Relaxed structures from a DFT study of Si on Se's site in Ge4SeS3 (P-1)

They can include metastable forms and reference structures, such as a clean host or a free molecule. Learned potentials proposed many of the starting structures, and made any amorphous part.

A periodic cell (Ge32S24Se7Si, charge +4), relaxed in DD-RSH-CAM:
64
Lattice="2.3529 -11.3034 -0.0003 -11.5463 -0.0593 -0.0006 -3.515 2.8268 -10.6645" pbc="T T T"
Ge -1.371 -7.249 -10.001
Ge -11.659 1.119 -9.958
Ge -2.266 -1.835 -9.458
Ge -6.887 -7.375 -9.424
Ge -4.58 -4.545 -9.397
Ge -8.028 -1.759 -9.407
Ge -5.737 1.078 -9.405
Ge -10.294 -4.707 -9.254
S -13.921 0.507 -9.263
S -3.567 -7.792 -9.153
S -12.707 -5.026 -9.12
S -6.956 -4.957 -9.097
S -4.632 -2.14 -9.1
S -8.119 0.663 -9.087
S -9.396 -7.847 -9.047
S -10.392 -2.264 -9.039
Si -10.072 -8.75 -7.176
S -11.029 0.812 -7.103
S -5.095 0.787 -7.057
Se -6.383 -7.75 -6.955
S -4.06 -4.944 -7.047
Se -1.765 -2.17 -6.926
Se -7.491 -2.085 -6.922
Ge -2.696 0.734 -6.876
Ge -3.873 -7.333 -6.77
S -9.663 -4.888 -6.752
Ge -8.602 1.052 -6.751
Ge -1.694 -4.709 -6.731
Ge -7.227 -4.573 -6.7
Ge -10.854 -1.743 -6.71
Ge -5.005 -1.652 -6.73
Ge -9.489 -6.869 -5.609
Ge -4.107 -9.571 -4.019
Ge -2.091 -6.787 -3.989
Ge -11.057 -3.783 -4.008
Ge -5.314 -3.812 -4.038
Ge -8.747 -1.174 -4.018
Ge -3.08 -1.097 -4.018
Ge -9.874 -9.622 -3.855
Ge -7.563 -6.948 -3.82
Se -5.193 -6.405 -3.813
Se -12.08 -0.787 -3.751
Se -6.266 -0.776 -3.771
S -1.751 -9.138 -3.691
Se -11.058 -6.383 -3.749
S -8.663 -3.567 -3.672
S -2.938 -3.502 -3.72
S -7.503 -9.263 -3.612
S -4.564 -9.22 -1.606
S -8.072 -6.336 -1.621
S -2.331 -6.311 -1.632
S -5.738 -3.563 -1.644
S -0.012 -3.556 -1.648
S -3.437 -0.661 -1.629
S 1.143 -9.146 -1.49
S -9.206 -0.739 -1.547
Ge -8.096 -3.899 -1.369
Ge -2.443 -3.881 -1.351
Ge -6.902 -9.614 -1.253
Ge -1.352 -9.575 -1.305
Ge -11.613 -1.238 -1.259
Ge -5.772 -1.147 -1.284
Ge -4.667 -6.79 -1.209
Ge -10.405 -6.752 -1.118

A periodic cell (Ge32S24Se7Si, charge +3, net moment 1 μB), relaxed in DD-RSH-CAM:
64
Lattice="2.3529 -11.3034 -0.0003 -11.5463 -0.0593 -0.0006 -3.515 2.8268 -10.6645" pbc="T T T"
Ge -1.376 -7.248 -10.017
Ge -11.664 1.099 -9.957
Ge -2.269 -1.86 -9.458
Ge -6.918 -7.381 -9.421
Ge -4.586 -4.56 -9.377
Ge -8.044 -1.743 -9.408
Ge -5.751 1.102 -9.406
Ge -10.329 -4.644 -9.339
S -13.926 0.473 -9.281
S -12.745 -5.014 -9.155
S -9.443 -7.867 -9.092
S -3.574 -7.779 -9.146
S -6.97 -4.965 -9.091
S -10.417 -2.204 -9.052
S -4.636 -2.15 -9.096
S -8.133 0.672 -9.077
Si -10.159 -8.724 -7.211
S -11.08 0.837 -7.11
S -5.111 0.792 -7.07
S -4.07 -4.944 -7.022
Se -6.404 -7.734 -6.942
S -9.744 -4.909 -6.852
Se -1.756 -2.187 -6.927
Se -7.497 -2.077 -6.922
Ge -2.699 0.751 -6.898
Ge -1.684 -4.727 -6.758
Ge -3.889 -7.329 -6.744
Ge -7.319 -4.578 -6.701
Ge -10.853 -1.736 -6.712
Ge -5.003 -1.64 -6.727
Ge -8.651 1.065 -6.741
Ge -9.495 -6.884 -5.666
Ge -4.122 -9.566 -3.986
Ge -5.255 -3.881 -4.022
Ge -11.037 -3.836 -4.006
Ge -8.748 -1.211 -4.008
Ge -3.07 -1.094 -4.013
Ge -9.823 -9.597 -3.872
Ge -2.074 -6.746 -3.946
Ge -7.504 -6.824 -3.825
Se -5.018 -6.441 -3.765
Se -12.067 -0.778 -3.773
Se -6.265 -0.791 -3.779
S -1.77 -9.12 -3.681
Se -11.022 -6.414 -3.719
S -8.651 -3.606 -3.669
S -2.904 -3.493 -3.693
S -7.471 -9.208 -3.626
S -4.575 -9.229 -1.58
S -2.261 -6.318 -1.578
S -5.733 -3.58 -1.636
S -0.003 -3.538 -1.649
S -9.211 -0.747 -1.564
S -3.446 -0.658 -1.626
S 1.14 -9.154 -1.503
S -8.015 -6.387 -1.513
Ge -6.931 -9.601 -1.288
Ge -1.352 -9.57 -1.311
Ge -8.094 -3.951 -1.345
Ge -2.417 -3.887 -1.321
Ge -11.611 -1.224 -1.285
Ge -5.785 -1.163 -1.294
Ge -4.615 -6.785 -1.195
Ge -10.356 -6.761 -1.09

A periodic cell (Ge32S24Se7Si, charge +2), relaxed in DD-RSH-CAM:
64
Lattice="2.3529 -11.3034 -0.0003 -11.5463 -0.0593 -0.0006 -3.515 2.8268 -10.6645" pbc="T T T"
Ge -12.634 -7.108 -10.161
Ge -10.339 -4.521 -9.467
Ge -6.73 -7.412 -9.426
Ge -4.583 -4.611 -9.351
Ge -8.028 -1.764 -9.409
Ge -11.468 1.077 -9.399
Ge -2.346 -1.594 -9.319
S -9.086 -7.84 -9.21
S -12.753 -4.875 -9.241
Ge -5.539 0.852 -9.15
S -6.96 -5.018 -9.098
S -10.406 -2.139 -9.096
S -4.658 -2.178 -9.047
S -7.986 0.651 -9.03
S -13.887 0.999 -9.027
S -2.703 -8.041 -8.534
Si -0.665 -8.563 -7.706
S -9.94 -5.072 -7.132
Ge -9.962 -7.457 -7.007
S -4.052 -4.95 -6.99
S -10.929 0.654 -7.045
Se -6.351 -7.804 -6.933
Se -7.578 -2.227 -6.918
Se -1.787 -2.107 -6.883
Ge -1.655 -4.658 -6.825
S -5.288 0.45 -6.773
Ge -7.548 -4.75 -6.732
Ge -10.796 -1.743 -6.727
Ge -8.563 0.956 -6.685
Ge -5.06 -1.942 -6.609
Ge -4.012 -7.225 -6.199
Ge -3.185 1.112 -5.869
Ge -9.86 -9.577 -4.001
Ge -4.223 -9.566 -3.992
Ge -7.734 -6.78 -4.016
Ge -11.057 -3.855 -3.965
Ge -8.817 -1.147 -4.022
Ge -1.928 -6.611 -3.898
Ge -5.261 -3.848 -3.946
Ge -3.053 -1.158 -3.906
S -1.808 -9.095 -3.784
Se -10.942 -6.414 -3.779
Se -12.094 -0.774 -3.773
S -7.515 -9.193 -3.701
Se -5.185 -6.395 -3.746
S -8.686 -3.534 -3.69
Se -6.314 -0.755 -3.689
S -2.87 -3.576 -3.626
S -8.079 -6.336 -1.653
S -4.519 -9.21 -1.62
S 1.107 -9.087 -1.555
S -5.741 -3.539 -1.588
S 0.027 -3.475 -1.573
S -9.222 -0.692 -1.64
S -2.249 -6.348 -1.528
S -3.432 -0.643 -1.531
Ge -6.916 -9.604 -1.391
Ge -1.313 -9.571 -1.352
Ge -10.454 -6.659 -1.282
Ge -8.156 -3.909 -1.33
Ge -2.368 -3.901 -1.272
Ge -11.579 -1.126 -1.294
Ge -4.612 -6.8 -1.192
Ge -5.807 -1.138 -1.19

A periodic cell (Ge32S24Se7Si, charge +1, net moment 1 μB), relaxed in DD-RSH-CAM:
64
Lattice="2.3529 -11.3034 -0.0003 -11.5463 -0.0593 -0.0006 -3.515 2.8268 -10.6645" pbc="T T T"
Ge -1.177 -7.333 -9.551
Ge -2.188 -1.925 -9.398
Ge -7.988 -1.76 -9.43
Ge -11.426 0.91 -9.412
Ge -5.647 1.072 -9.357
Ge -7.065 -7.382 -9.309
Ge -10.256 -4.669 -9.313
Ge -4.583 -4.604 -9.349
S -12.724 -5.039 -9.194
S -10.365 -2.252 -9.09
S -4.587 -2.198 -9.076
S -13.753 0.387 -9.144
S -8.036 0.662 -9.08
S -9.54 -8.045 -8.978
S -3.454 -7.811 -9.022
S -6.994 -4.981 -9.016
Si -11.334 -8.055 -7.592
S -10.924 0.559 -7.05
S -5.003 0.727 -7.051
S -4.031 -4.988 -7.007
Se -6.418 -7.788 -6.894
S -9.762 -4.865 -6.864
Se -1.703 -2.248 -6.91
Se -7.464 -2.074 -6.932
Ge -1.626 -4.766 -6.801
Ge -2.568 0.959 -6.824
Ge -3.911 -7.369 -6.67
Ge -10.733 -1.834 -6.702
Ge -4.935 -1.669 -6.716
Ge -8.564 0.967 -6.726
Ge -7.375 -4.582 -6.63
Ge -9.94 -7.002 -5.86
Ge -9.901 -9.561 -4
Ge -4.173 -9.53 -3.979
Ge -7.659 -6.825 -3.962
Ge -11.107 -3.753 -3.968
Ge -5.307 -3.848 -3.97
Ge -8.833 -1.121 -3.996
Ge -3.082 -1.082 -4.023
Ge -2.099 -6.707 -3.925
Se -5.15 -6.403 -3.751
Se -12.102 -0.76 -3.793
Se -6.322 -0.746 -3.767
S -7.552 -9.192 -3.651
S -1.817 -9.091 -3.686
Se -11.092 -6.322 -3.71
S -8.723 -3.519 -3.658
S -2.942 -3.489 -3.662
S -4.635 -9.195 -1.592
S 1.115 -9.162 -1.648
S -8.064 -6.389 -1.611
S -2.344 -6.301 -1.561
S -5.79 -3.536 -1.606
S -0.023 -3.499 -1.608
S -9.239 -0.703 -1.624
S -3.457 -0.642 -1.645
Ge -7.013 -9.619 -1.28
Ge -1.283 -9.549 -1.342
Ge -8.177 -3.943 -1.308
Ge -2.428 -3.858 -1.304
Ge -11.608 -1.129 -1.276
Ge -5.827 -1.107 -1.269
Ge -4.708 -6.777 -1.23
Ge -10.369 -6.863 -1.119

A periodic cell (Ge32S24Se7Si), relaxed in DD-RSH-CAM:
64
Lattice="2.3529 -11.3034 -0.0003 -11.5463 -0.0593 -0.0006 -3.515 2.8268 -10.6645" pbc="T T T"
Ge -1.137 -7.376 -9.577
Ge -8.026 -1.804 -9.458
Ge -10.243 -4.634 -9.431
Ge -4.518 -4.634 -9.399
Ge -5.69 0.956 -9.424
S -3.454 -7.882 -9.259
Ge -6.878 -7.474 -9.348
S -12.691 -5.052 -9.284
Ge -2.202 -1.758 -9.331
Ge -11.48 1.018 -9.279
S -10.393 -2.227 -9.105
S -8.074 0.608 -9.103
S -6.902 -5.058 -9.045
S -4.582 -2.23 -9.046
S -9.248 -7.893 -8.913
S -13.838 0.583 -8.928
Si -0.6 -7.767 -7.208
S -3.867 -5.128 -7.065
S -5.258 0.637 -7.051
S -9.825 -4.955 -7.044
Ge -1.5 -4.892 -6.955
Se -7.521 -2.174 -6.955
S -10.884 0.573 -6.979
Se -6.175 -7.845 -6.901
Ge -3.605 -7.489 -6.941
Se -1.673 -2.303 -6.871
Ge -7.457 -4.69 -6.69
Ge -10.734 -1.844 -6.703
Ge -5.034 -1.741 -6.693
Ge -8.502 0.93 -6.709
Ge -2.931 1.101 -6.584
Ge -9.775 -7.324 -6.544
Ge -9.926 -9.556 -4.053
Ge -4.182 -9.538 -4.002
Ge -7.694 -6.781 -3.969
Ge -11.085 -3.866 -3.953
Ge -5.27 -3.901 -3.955
Ge -8.844 -1.15 -3.986
Ge -3.071 -1.144 -4.011
Ge -1.973 -6.708 -3.92
Se -10.966 -6.415 -3.79
Se -12.112 -0.78 -3.777
Se -6.336 -0.759 -3.753
S -7.575 -9.18 -3.651
S -1.809 -9.124 -3.722
Se -5.147 -6.427 -3.748
S -8.712 -3.541 -3.652
S -2.906 -3.549 -3.634
S 1.099 -9.149 -1.689
S -4.634 -9.207 -1.629
S -8.091 -6.37 -1.589
S -2.284 -6.345 -1.56
S -5.776 -3.56 -1.604
S 0.003 -3.505 -1.58
S -9.251 -0.705 -1.612
S -3.469 -0.682 -1.629
Ge -1.27 -9.57 -1.368
Ge -7.024 -9.613 -1.311
Ge -10.47 -6.805 -1.295
Ge -4.676 -6.792 -1.262
Ge -8.175 -3.949 -1.288
Ge -2.384 -3.913 -1.293
Ge -11.614 -1.127 -1.282
Ge -5.828 -1.136 -1.249

A periodic cell (Ge32S24Se7Si, charge -1, net moment 1 μB), relaxed in DD-RSH-CAM:
64
Lattice="2.3529 -11.3034 -0.0003 -11.5463 -0.0593 -0.0006 -3.515 2.8268 -10.6645" pbc="T T T"
Ge -1.077 -7.404 -9.422
Ge -10.262 -4.614 -9.399
Ge -8.04 -1.779 -9.434
Ge -5.709 0.992 -9.388
Ge -6.875 -7.472 -9.332
Ge -4.479 -4.647 -9.348
Ge -2.212 -1.722 -9.339
Ge -11.527 1.062 -9.309
S -3.449 -7.88 -9.191
S -12.668 -5.031 -9.212
S -10.403 -2.198 -9.088
S -8.104 0.63 -9.089
S -9.25 -7.848 -8.96
S -6.87 -5.043 -9.043
S -4.586 -2.235 -9.047
S -13.887 0.624 -8.966
Si -0.679 -7.698 -7.013
S -3.845 -5.127 -7.024
S -9.793 -4.957 -7.029
S -10.939 0.624 -6.995
S -5.254 0.636 -7.027
Se -6.247 -7.815 -6.892
Ge -1.471 -4.841 -6.855
Se -7.518 -2.162 -6.941
Se -1.713 -2.207 -6.892
Ge -3.596 -7.505 -6.841
Ge -7.433 -4.684 -6.699
Ge -10.789 -1.778 -6.701
Ge -5.023 -1.735 -6.7
Ge -8.563 0.981 -6.705
Ge -9.797 -7.346 -6.579
Ge -2.92 1.15 -6.596
Ge -9.936 -9.53 -4.037
Ge -4.171 -9.52 -3.989
Ge -7.696 -6.767 -3.996
Ge -1.917 -6.745 -4
Ge -11.097 -3.856 -3.955
Ge -5.278 -3.881 -3.96
Ge -8.866 -1.118 -3.969
Ge -3.078 -1.11 -4.017
Se -10.944 -6.399 -3.769
S -7.577 -9.16 -3.652
S -1.792 -9.146 -3.693
Se -5.154 -6.405 -3.747
Se -12.123 -0.752 -3.747
Se -6.354 -0.743 -3.73
S -8.726 -3.51 -3.648
S -2.917 -3.519 -3.642
S 1.117 -9.134 -1.661
S -4.627 -9.184 -1.62
S -8.089 -6.341 -1.598
S -2.276 -6.332 -1.614
S -5.782 -3.54 -1.602
S -0.008 -3.489 -1.585
S -9.271 -0.67 -1.591
S -3.475 -0.665 -1.619
Ge -7.032 -9.569 -1.29
Ge -1.254 -9.551 -1.331
Ge -10.46 -6.788 -1.261
Ge -4.654 -6.77 -1.267
Ge -8.18 -3.93 -1.286
Ge -2.388 -3.915 -1.302
Ge -11.632 -1.103 -1.23
Ge -5.83 -1.116 -1.228

A periodic cell (Ge32S24Se7Si, charge -2), relaxed in DD-RSH-CAM:
64
Lattice="2.3529 -11.3034 -0.0003 -11.5463 -0.0593 -0.0006 -3.515 2.8268 -10.6645" pbc="T T T"
Ge -4.577 -4.565 -9.459
Ge -6.846 -7.452 -9.379
Ge -10.288 -4.633 -9.375
Ge -8.062 -1.766 -9.444
Ge -2.242 -1.764 -9.381
Ge -5.715 1.036 -9.372
Ge -1.044 -7.441 -9.291
Ge -11.49 1.02 -9.334
S -3.442 -7.843 -9.135
S -12.678 -5.066 -9.142
S -6.94 -5.027 -9.05
S -10.422 -2.207 -9.069
S -8.119 0.65 -9.073
S -9.203 -7.875 -9.026
S -4.62 -2.169 -9.035
S -13.861 0.575 -9.017
S -3.95 -5.059 -7.084
S -9.799 -4.995 -7.016
S -10.947 0.611 -6.991
S -5.232 0.655 -7.01
Se -6.307 -7.8 -6.892
Si -0.539 -7.808 -6.901
Se -1.735 -2.193 -6.893
Se -7.537 -2.149 -6.943
Ge -3.774 -7.438 -6.814
Ge -1.592 -4.739 -6.818
Ge -7.453 -4.674 -6.69
Ge -10.789 -1.797 -6.687
Ge -5.04 -1.707 -6.675
Ge -8.565 0.976 -6.694
Ge -9.674 -7.415 -6.647
Ge -2.848 1.048 -6.643
Ge -1.634 -6.952 -4.816
Ge -9.931 -9.529 -4.002
Ge -4.107 -9.5 -3.97
Ge -7.67 -6.734 -3.98
Ge -11.114 -3.888 -3.921
Ge -5.266 -3.889 -3.922
Ge -8.894 -1.095 -3.919
Ge -3.115 -1.113 -3.946
S -1.738 -9.279 -3.774
Se -10.849 -6.392 -3.809
Se -5.144 -6.39 -3.673
Se -12.143 -0.754 -3.706
Se -6.385 -0.74 -3.715
S -7.565 -9.143 -3.647
S -8.74 -3.479 -3.629
S -2.931 -3.508 -3.58
S 1.114 -9.115 -1.657
S -4.58 -9.175 -1.598
S -8.111 -6.317 -1.585
S -5.807 -3.512 -1.563
S 0.002 -3.52 -1.555
S -9.276 -0.655 -1.555
S -3.503 -0.637 -1.565
S -2.282 -6.319 -1.507
Ge -1.282 -9.483 -1.416
Ge -6.993 -9.534 -1.289
Ge 1.034 -6.7 -1.31
Ge -8.2 -3.92 -1.282
Ge -4.577 -6.743 -1.187
Ge -2.394 -3.988 -1.224
Ge -11.64 -1.129 -1.187
Ge -5.851 -1.091 -1.221

A periodic cell (Ge32S24Se7Si, charge -1, net moment 1 μB), relaxed in DD-RSH-CAM:
64
Lattice="2.3529 -11.3034 -0.0003 -11.5463 -0.0593 -0.0006 -3.515 2.8268 -10.6645" pbc="T T T"
Ge -4.594 -4.573 -9.482
Ge -6.847 -7.441 -9.394
Ge -10.287 -4.652 -9.367
Ge -8.059 -1.772 -9.432
Ge -2.268 -1.783 -9.406
Ge -5.721 1.024 -9.398
Ge -1.03 -7.474 -9.296
Ge -11.468 1.023 -9.336
S -3.421 -7.865 -9.104
S -12.672 -5.093 -9.105
S -6.946 -5.021 -9.055
S -10.419 -2.227 -9.055
S -8.11 0.651 -9.058
S -9.204 -7.876 -9.013
S -4.636 -2.178 -9.046
S -13.867 0.577 -9.034
S -3.97 -5.049 -7.079
S -9.769 -5.017 -6.997
S -10.945 0.609 -6.993
S -5.197 0.603 -7.004
Se -6.311 -7.805 -6.906
Se -7.531 -2.162 -6.933
Se -1.757 -2.164 -6.908
Si -0.523 -7.756 -6.833
Ge -3.803 -7.424 -6.767
Ge -1.63 -4.702 -6.777
Ge -2.916 1.103 -6.761
Ge -7.414 -4.685 -6.678
Ge -10.792 -1.797 -6.683
Ge -5.026 -1.785 -6.675
Ge -8.57 0.971 -6.675
Ge -9.648 -7.398 -6.646
Ge -1.645 -6.957 -4.726
Ge -9.915 -9.516 -3.996
Ge -4.121 -9.495 -3.96
Ge -7.646 -6.743 -3.972
Ge -3.098 -1.11 -3.955
Ge -11.111 -3.88 -3.918
Ge -5.277 -3.88 -3.93
Ge -8.888 -1.109 -3.92
S -1.744 -9.263 -3.77
Se -10.857 -6.384 -3.784
Se -5.134 -6.381 -3.662
Se -12.131 -0.748 -3.712
Se -6.38 -0.731 -3.712
S -7.545 -9.156 -3.643
S -8.735 -3.495 -3.628
S -2.934 -3.496 -3.602
S -4.581 -9.188 -1.586
S 1.134 -9.125 -1.646
S -8.091 -6.322 -1.586
S -5.796 -3.521 -1.563
S -9.267 -0.662 -1.558
S -3.499 -0.627 -1.591
S -2.282 -6.315 -1.503
S -0.002 -3.511 -1.546
Ge -1.265 -9.477 -1.41
Ge -6.987 -9.538 -1.292
Ge -10.484 -6.773 -1.299
Ge -8.188 -3.919 -1.286
Ge -4.576 -6.749 -1.175
Ge -2.402 -3.979 -1.236
Ge -11.636 -1.132 -1.216
Ge -5.848 -1.1 -1.233

A periodic cell (Ge32S24Se7Si), relaxed in DD-RSH-CAM:
64
Lattice="2.3529 -11.3034 -0.0003 -11.5463 -0.0593 -0.0006 -3.515 2.8268 -10.6645" pbc="T T T"
Ge -8.03 -1.807 -9.452
Ge -6.866 -7.48 -9.372
Ge -1.046 -7.48 -9.431
Ge -10.253 -4.665 -9.41
Ge -4.493 -4.668 -9.385
Ge -2.235 -1.774 -9.391
Ge -5.704 0.966 -9.418
Ge -11.498 1.035 -9.322
S -3.413 -7.915 -9.184
S -12.655 -5.101 -9.207
S -6.876 -5.059 -9.062
S -4.599 -2.255 -9.063
S -10.393 -2.245 -9.098
S -8.089 0.609 -9.093
S -9.233 -7.877 -8.96
S -13.877 0.586 -8.985
Si -0.643 -7.664 -6.957
S -3.873 -5.132 -7.043
S -9.765 -5.008 -7.023
Se -7.509 -2.188 -6.954
S -10.926 0.583 -7.01
S -5.223 0.588 -7.03
Se -6.247 -7.839 -6.922
Ge -1.513 -4.809 -6.851
Se -1.715 -2.225 -6.93
Ge -3.664 -7.515 -6.818
Ge -7.4 -4.711 -6.706
Ge -10.769 -1.822 -6.723
Ge -5.011 -1.804 -6.707
Ge -8.553 0.949 -6.71
Ge -2.966 1.171 -6.711
Ge -9.755 -7.366 -6.592
Ge -9.913 -9.558 -4.049
Ge -4.17 -9.53 -3.996
Ge -7.69 -6.785 -3.994
Ge -1.926 -6.739 -3.992
Ge -11.085 -3.882 -3.966
Ge -5.3 -3.882 -3.975
Ge -8.851 -1.153 -3.993
Ge -3.062 -1.104 -4.027
Se -10.951 -6.419 -3.766
Se -5.156 -6.411 -3.765
Se -12.105 -0.781 -3.758
Se -6.343 -0.756 -3.75
S -7.558 -9.184 -3.665
S -1.798 -9.138 -3.697
S -8.713 -3.543 -3.666
S -2.934 -3.503 -3.684
S 1.131 -9.155 -1.683
S -3.476 -0.666 -1.655
S -4.638 -9.198 -1.628
S -8.076 -6.369 -1.607
S -2.295 -6.322 -1.616
S -5.778 -3.551 -1.612
S -0.01 -3.499 -1.59
S -9.251 -0.705 -1.613
Ge -1.239 -9.557 -1.35
Ge -7.025 -9.602 -1.315
Ge -10.444 -6.814 -1.274
Ge -4.671 -6.775 -1.281
Ge -8.174 -3.95 -1.306
Ge -2.404 -3.902 -1.332
Ge -11.615 -1.129 -1.262
Ge -5.834 -1.127 -1.256
